Computed values

LaPdAuSn₂ (P2₁/m) was studied in r2SCAN, where its average volume per atom equals 23 Å³/atom.
Sc₂HfZrO (P4/mmm) was studied in r2SCAN, where its total magnetic moment per atom equals 0.0 Bohr magnetons per atom.
K₂VCl₆ (Immm) was studied in r²SCAN+U+rVV10 shifted to the HSE06 gap, where its refractive index n_a at 589 nm equals 2.09, its b-axis refractive index at 589 nm equals 2.05 and its c-axis refractive index at 589 nm equals 2.00.
Hf₂NbAg (P4/mmm) was studied in r2SCAN, where its minimum hafnium–niobium bond distance d_min equals 2.91 Å and its minimum hafnium–silver bond distance d_min equals 2.99 Å.
Within r2SCAN, Li₂TiS₃ (C2/m) is found to have a hull distance of 0.0 meV/atom, a cohesive energy of 4.34 eV/atom and a crystal density of 2.66 g cm⁻³.
Within r²SCAN+U, Rb₂NaCeF₆ (I4/m) is found to have an average volume per atom of 18 Å³/atom.
Within r2SCAN, gallium tantalate (Cmmm) is found to have a Ga 4s orbital occupancy per atom of 0.5, a band center ε_4s − E_VBM of occupied Ga states of -6.05 eV, a Ga 4p orbital occupancy per atom of 0.7, a band center ε_4p − E_VBM of occupied Ga states of -4.06 eV, a Ta 5d orbital occupancy per atom of 2.3 and a band center ε_5d − E_VBM of occupied Ta states of -4.19 eV.
Within r2SCAN, La₃Mg₂Pd₄ (C2/m) is found to have a V_zz at the Mg nucleus of 2.50 ×10²¹ V/m², a η of the EFG at Mg of 0.09, an abs(C_Q) for Mg of 12.0 MHz and a highest NQR transition frequency for Mg of 3.61 MHz.
Within r²SCAN+U+rVV10, K3CrBr6 (P21/c) is found to have a total magnetic moment per atom of 0.3 Bohr magnetons per atom.
Within r²SCAN+rVV10, TlHgAuTe₂ (P2/c) is found to have an electronic density of states at the Fermi level N(E_F) of 0.026 per eV per atom.
Mn3Zn (P4/mmm) was studied in r2SCAN, where its imaginary part of the dielectric constant due to interband transitions at 0.5 eV equals 50, its imaginary part of the dielectric constant due to interband transitions at 0.75 eV equals 40, its imaginary part of the dielectric constant due to interband transitions at 1 eV equals 25, its imaginary part of the dielectric constant due to interband transitions at 1.25 eV equals 17, its imaginary part of the dielectric constant due to interband transitions at 1.5 eV equals 15 and its imaginary part of the dielectric constant due to interband transitions at 2 eV equals 12.
Within r2SCAN, Sc₅S₇ (C2/m) is found to have a mean net atomic charge of Sc from Bader analysis of 1.84 e and a mean net atomic charge of S from Bader analysis of -1.31 e.